Computed values

Ca2Ir2ZnGe3 [Cm]; r²SCAN; unscreened plasma energy of free electrons 4.13 eV; least unscreened plasma energy over polarisations 3.10 eV; lowest plasmon 16.28 eV; plasmonic quality −ε1/ε2 at 633 nm 0.32; sunlight absorbed by an opaque piece 44 %; daylight through a 10 nm film 37 %
Ta3Cr8Ga [P3m1]; r²SCAN; unscreened plasma energy of free electrons 2.80 eV; least unscreened plasma energy over polarisations 2.37 eV; lowest plasmon 21.19 eV; sunlight absorbed by an opaque piece 38 %; daylight through a 10 nm film 12 %; width of hyperbolic range 0.00 eV
TaVRh [P4mm, no. 99]; r²SCAN; unscreened plasma energy of free electrons 4.24 eV; least unscreened plasma energy over polarisations 2.08 eV; lowest plasmon 10.29 eV; plasmonic quality −ε1/ε2 at 633 nm 0.09; sunlight absorbed by an opaque piece 37 %; daylight through a 10 nm film 17 %
Y2Ag [Pnma, no. 62]; r²SCAN; unscreened plasma energy of free electrons 2.01 eV; least unscreened plasma energy over polarisations 1.84 eV; lowest plasmon 11.49 eV; plasmonic quality −ε1/ε2 at 633 nm 0.17; sunlight absorbed by an opaque piece 46 %; daylight through a 10 nm film 34 %
Sc3Ni4Zn4 [Immm, no. 71]; r²SCAN; unscreened plasma energy of free electrons 3.72 eV; least unscreened plasma energy over polarisations 3.01 eV; lowest plasmon 13.09 eV; plasmonic quality −ε1/ε2 at 633 nm 0.42; sunlight absorbed by an opaque piece 32 %; daylight through a 10 nm film 22 %
SrIr6In12 [R-3m]; r²SCAN; unscreened plasma energy of free electrons 3.38 eV; least unscreened plasma energy over polarisations 3.20 eV; lowest plasmon 12.96 eV; sunlight absorbed by an opaque piece 44 %; daylight through a 10 nm film 28 %; width of hyperbolic range 0.00 eV
Sc2Rh5Ga [Pbam, no. 55]; r²SCAN; unscreened plasma energy of free electrons 3.13 eV; least unscreened plasma energy over polarisations 2.97 eV; lowest plasmon 11.20 eV; sunlight absorbed by an opaque piece 41 %; daylight through a 10 nm film 22 %; width of hyperbolic range 0.00 eV
YScZr2 [Amm2]; r²SCAN; unscreened plasma energy of free electrons 3.25 eV; least unscreened plasma energy over polarisations 2.97 eV; lowest plasmon 13.76 eV; sunlight absorbed by an opaque piece 42 %; daylight through a 10 nm film 17 %; width of hyperbolic range 0.00 eV
Ti3SiN2 [P6_3/mmc, no. 194]; r²SCAN; unscreened plasma energy of free electrons 3.18 eV; least unscreened plasma energy over polarisations 3.03 eV; lowest plasmon 16.03 eV; plasmonic quality −ε1/ε2 at 633 nm 0.61; sunlight absorbed by an opaque piece 35 %; daylight through a 10 nm film 24 %
Pd14ZnBi [P4/mmm, no. 123]; r²SCAN; unscreened plasma energy of free electrons 3.82 eV; least unscreened plasma energy over polarisations 3.60 eV; plasmonic quality −ε1/ε2 at 633 nm 0.67; sunlight absorbed by an opaque piece 31 %; daylight through a 10 nm film 25 %; width of hyperbolic range 0.00 eV
Ge2AsS2 [C2/m, no. 12]; r2SCAN+rVV10; unscreened plasma energy of free electrons 2.45 eV; least unscreened plasma energy over polarisations 0.45 eV; lowest plasmon 18.13 eV; sunlight absorbed by an opaque piece 67 %; daylight through a 10 nm film 54 %; width of hyperbolic range 0.34 eV
CrFe5 [Cmmm, no. 65]; r²SCAN; unscreened plasma energy of free electrons 4.01 eV; least unscreened plasma energy over polarisations 3.47 eV; lowest plasmon 15.86 eV; sunlight absorbed by an opaque piece 38 %; daylight through a 10 nm film 15 %; width of hyperbolic range 0.00 eV